Computed values

* non-crystalline SiO$_2$ carrying 4.1 Si-CH$_3$ moieties per nm², etch step (*O)3Si(CH3) + HCl(g) → (*O)3SiCl + CH4(g) (HCl replacing CH3), Si site, reactant r(Si-O) = 1.62, 1.64, 1.67 Å and r(Si-C) = 1.85 Å, rupture of the 1.85 Å bond, A$_{cell}$ = 1.45 nm²: HSE06-D3(BJ)//r2SCAN+rVV10 (remark: not checked against measurements; one patch of a glass that a learned potential made; one site of one small amorphous model) E$_{ads}$ of the reactant (negative if bound) -0.33 eV
* dimer-reconstructed Si(100)-(2×1) surface with each dimer atom capped by one F, etch step (*Si)SiF3 + HF(g) → *SiH + SiF4(g) (HF breaking the last Si-Si back bond; once the site has reacted with 2 F2; Ge in place of one of the site's Si neighbours), A = 1.18 nm² per surface cell: RPBE//r2SCAN+rVV10 (remark: not checked against measurements) reactant adsorption energy before reaction (negative means binding) 0.21 eV, energy of the separated products relative to the separated reactants -1.99 eV, energy of the adsorbed products relative to the separated reactants, before desorption -1.76 eV, energy of the desorbed gaseous product relative to its adsorbed state -0.23 eV